Computed values

1. copper [Fm-3m], W-F pair (W on Cu's site and F on Cu's site), 108-site supercell, 4.11 Å apart, on lattice sites 3.57 Å apart, sharing no host neighbours: r2SCAN relaxation volume change ΔV_rel on pairing 0.6 Å³, maximum displacement d_max of the host atoms 0.08 angstrom, partial charge on tungsten from Bader analysis 0.54 e, minimum W-Cu distance 2.56 angstrom, W off-site displacement 0.00 angstrom, partial charge on fluorine from Bader analysis -0.75 e
2. Ir [Fm-3m], N-O pair (interstitial N and O off-centre on a vacant Ir site), 108-site supercell, 3.11 Å apart, sharing no host neighbours, N beside 4 Ir, O beside 3 Ir: r2SCAN relaxation volume change ΔV_rel on pairing 0.3 Å³, maximum displacement d_max of the host atoms 0.26 angstrom, partial charge on nitrogen from Bader analysis -0.86 e, minimum N-Ir distance 1.90 angstrom, partial charge on oxygen from Bader analysis -0.80 e, minimum O-Ir distance 2.00 angstrom
3. copper dialuminide [I4/mcm], C-H pair (interstitial C and interstitial H), θ structure, 96-site supercell, solute spacing 4.55 Å, coordination shells sharing no host atom, 4 Al around C, 2 Al around H: r2SCAN relaxation volume change ΔV_rel on pairing 0.1 Å³, maximum displacement d_max of the host atoms 0.29 angstrom, partial charge on carbon from Bader analysis -2.62 e, minimum C-Al distance 1.95 angstrom, partial charge on hydrogen from Bader analysis -0.90 e, minimum H-Al distance 1.64 angstrom
4. Al [Fm-3m], Si-H pair (Si on Al's site and interstitial H), 108-site supercell, 1.91 Å apart, sharing no host neighbours, H beside 3 Al: r2SCAN relaxation volume change ΔV_rel on pairing 0.7 Å³, maximum displacement d_max of the host atoms 0.10 angstrom, partial charge on silicon from Bader analysis -1.66 e, minimum Si-Al distance 2.64 angstrom, Si off-site displacement 0.28 angstrom, partial charge on hydrogen from Bader analysis -1.02 e
5. elemental ruthenium [P6_3/mmc], C-C pair (interstitial C), 96-atom host supercell, solutes separated by 2.75 Å, 2 host atoms adjacent to both, 6 ruthenium atoms around each carbon: r2SCAN relaxation volume change ΔV_rel on pairing -0.1 Å³, maximum displacement d_max of the host atoms 0.17 angstrom, partial charge on carbon from Bader analysis -0.82 e, minimum C-Ru distance 1.98 angstrom
6. metallic silver [Fm-3m], Ga-In pair (Ga on Ag's site and In on Ag's site), 108-site supercell, pair separation 3.06 Å, lattice-site separation 2.90 Å, 4 common host neighbors: r2SCAN relaxation volume change ΔV_rel on pairing 1.4 Å³, maximum displacement d_max of the host atoms 0.04 angstrom, partial charge on gallium from Bader analysis 0.23 e, minimum Ga-Ag distance 2.80 angstrom, Ga off-site displacement 0.13 angstrom, partial charge on indium from Bader analysis 0.44 e
7. NiAl [Pm-3m], Ti-Ti pair (Ti on Al's site), CsCl type structure, 108-site supercell, 2.95 Å apart, on lattice sites 2.86 Å apart, sharing 4 host neighbours: r2SCAN relaxation volume change ΔV_rel on pairing 0.4 Å³, maximum displacement d_max of the host atoms 0.03 angstrom, partial charge on titanium from Bader analysis 1.38 e, minimum Ti-Ni distance 2.47 angstrom, Ti off-site displacement 0.04 angstrom